Calculated properties

formula, system, functional, remark, result
clean (10-10) surface of AlN, "Cl atom (bonded to Cl) of intact adsorbed Cl2, areal coverage of 1.08 per square nanometer", PBEsol ΔSCF on r2SCAN+rVV10 geometries, "not checked against measurements; at best metastable, as a reacted form is lower", Cl 2p3/2 binding energy shift relative to Cl bonded to Cl in gas-phase Cl2 -5.52 eV
"aminated m-HfO2(001) surface with bridging NH2 and bridging OH coverages of 3.8 and 3.8 nm⁻², respectively", "Cl atom (bonded to Hf, and to Hf of the surface; accepting an H bond from N; one of 2 alike) of intact adsorbed HfCl4, areal coverage of 0.95 per square nanometer", HSE06 ΔSCF on r2SCAN+rVV10 geometries, "not checked against measurements; the surface is metastable, as it has a lower form", Cl 2p3/2 core-level shift (CLS) from the line of Cl bound to Hf in gas-phase HfCl4 -3.03 eV